the reaction [Hg(C3H3O4)(OH)(H2O)2] + C3H2O4²⁻ ⇌ [Hg(C3H2O4)2(H2O)]²⁻ + 2 H2O in aqueous solution (ligand, in any protonation state: malonate) was studied in ωB97M-V/C-PCM//B3LYP-D4 with no outer waters (remark: the same calculation in ωB97M-V/SMD missed its lab check), where its log10 of the binding constant at 25 °C equals 11.6.
Within ωB97M-V/SMD//B3LYP-D4 with no outer waters, the aqueous-phase ligand substitution [CuI(H2O)3] + I⁻ → [CuI2(H2O)]⁻ + 2 H2O (remark: this method missed its lab check; the method's mean absolute error on like measurements is 9.3 log units) is found to have a log10 of the binding constant at 25 °C of 8.2 and a standard Gibbs energy of reaction at 25 °C of -46.7 kJ/mol.
the aqueous equilibrium [Pb(SO4)(H2O)3] + SO4²⁻ ⇌ [Pb(SO4)2(H2O)3]²⁻ (ligand, in any protonation state: sulfate) was studied in LC-ωPBE-D3(BJ)/SMD//B3LYP-D4 with no outer waters (remark: the same calculation in ωB97M-V/SMD missed its lab check; the method's mean absolute error on like measurements is 10.4 log units), where its log10 of the binding constant at 25 °C equals 4.3.
Within ωB97M-V/SMD//B3LYP-D4 with 12 explicit outer waters, the aqueous equilibrium [Hg(CH3N5)(OH)(H2O)2]⁺ + CH2N5⁻ ⇌ [Hg(CH2N5)2(H2O)3] (ligand, in any protonation state: 5-aminotetrazolate) (remark: this method missed its lab check; the method's mean absolute error on like measurements is 2.5 log units) is found to have a log10 of the binding constant at 25 °C of 9.8 and a standard Gibbs energy of reaction at 25 °C of -56.1 kJ/mol.
[Bi(H2PO4)(H2O)7]²⁺ + H2PO4⁻ = [Bi(H2PO4)2(H2O)4]⁺ + 3 H2O (aqueous) (ligand, in any protonation state: phosphate) was studied in ωB97M-V/SMD//B3LYP-D4 with no outer waters (remark: this method missed its lab check; the method's mean absolute error on like measurements is 9.3 log units), where its log10 of the binding constant at 25 °C equals 10.5 and its standard Gibbs energy of reaction at 25 °C equals -60.2 kJ/mol.
the reaction [Ce(H2O)8]³⁺ + C4H4O5²⁻ ⇌ [Ce(C4H4O5)(H2O)6]⁺ + 2 H2O in aqueous solution (ligand, in any protonation state: L-malate) was studied in PBE0-D3(BJ)/SMD//B3LYP-D4 with 12 explicit outer waters (remark: the same calculation in ωB97M-V/SMD missed its lab check; the method's mean absolute error on like measurements is 3.3 log units), where its log10 of the binding constant at 25 °C equals 9.6.
Within PBE0-D3(BJ)/SMD//B3LYP-D4 with no outer waters, the aqueous equilibrium [Ce(H2O)8]³⁺ + CH3O3S⁻ ⇌ [Ce(CH3O3S)(H2O)8]²⁺ (ligand, in any protonation state: methanesulfonate) (remark: the same calculation in ωB97M-V/SMD missed its lab check; the method's mean absolute error on like measurements is 10.0 log units) is found to have a log10 of the binding constant at 25 °C of 1.1.
Within ωB97M-V/SMD//B3LYP-D4 with 12 explicit outer waters, the aqueous equilibrium [Cr(H3SiO4)(H2O)5]²⁺ + H3SiO4⁻ ⇌ [Cr(H3SiO4)2(H2O)4]⁺ + H2O (ligand, in any protonation state: silicate) (remark: this method missed its lab check; the method's mean absolute error on like measurements is 2.5 log units) is found to have a log10 of the binding constant at 25 °C of 6.4 and a standard Gibbs energy of reaction at 25 °C of -36.8 kJ/mol.